Simulation summary

Formula, Space group, expt., Theory, Clamped-ion permittivity ε∞ computed with the r2SCAN functional
AsTeSe2, P1, -, DFT (r2SCAN), 4.66
K₂CuP, Cmcm, -, DFT (r2SCAN), 5.72
ZrSn₂Se₄, Pbam, -, DFT (r2SCAN), 9.94
SrCaMgAs₂, Cmc2₁, -, DFT (r2SCAN), 7.73
ordered Mg₀.₂₅Hg₀.₇₅S, P-43m, -, DFT (r2SCAN), 7.18
CaCd₂BeO₄, I-42m, -, DFT (r2SCAN), 4.10
HfO2, P-3m1, HfO2 (phase not stated): electronic permittivity = 4 (from refractive index squared), DFT (r2SCAN), 3.69
HfSnO₄, Cmmm, -, DFT (r2SCAN), 4.18
ZnIn₂S₄ (ZIS), R3m, "ZnIn2S4 (layered): electronic permittivity = 6 (in the basal plane, 300 K, infrared)", DFT (r2SCAN), 6.87
CaCd2Se2S, Cmc21, -, DFT (r2SCAN), 4.99
CdAlSbTe, R3m, -, DFT (r2SCAN), 9.03
Y₆WO₁₂, R-3, -, DFT (r2SCAN), 4.22
Zn₂AlO₂N, Cmc2₁, -, DFT (r2SCAN), 4.14
wurtzite ZnO, P63mc, electronic permittivity = 3.7 (optical frequencies), DFT (r2SCAN), 4.37
ordered chalcopyrite zinc tin phosphide, -, "electronic permittivity = 8.08 (chalcopyrite, 300 K)", DFT (r2SCAN), 10.47
Pb2OSe, P21/m, -, DFT (r2SCAN), 7.91
Zn₂GeS₄, I-4, -, DFT (r2SCAN), 5.72
SrSiTeO₆, P312, -, DFT (r2SCAN), 3.13
MgCd3Te4, P-43m, -, DFT (r2SCAN), 6.69
Cs₂KTa(O₂)₄, I-42m, -, DFT (r2SCAN), 2.69
Tl₃VSe₄, I-43m, -, DFT (r2SCAN), 8.59
Zn4TeSe3, R3m, -, DFT (r2SCAN), 6.83
SrPt₃O₆, Cmmm, -, DFT (r2SCAN), 11.80
ZrSn₂O₆, P-31m, -, DFT (r2SCAN), 4.33
MgCd₂Se₂S, Cmc2₁, -, DFT (r2SCAN), 5.25
Cu₂CdSiTe₂Se₂, C2, -, DFT (r2SCAN), 9.63
Ba₂Si₅N₈, Pmn2₁, -, DFT (r2SCAN), 4.61
HfZr3O8, I-42m, -, DFT (r2SCAN), 4.99
Tb₂Hf₂O₅Se₂, I4/mmm, -, DFT (r2SCAN), 5.25
ZnAl2Se4, I-4, -, DFT (r2SCAN), 5.64
ordered InAs₀.₅P₀.₅, P-4m2, -, DFT (r2SCAN), 11.26
Cd2CP2O6Cl2·5H2O, P-1, -, DFT (r2SCAN), 2.70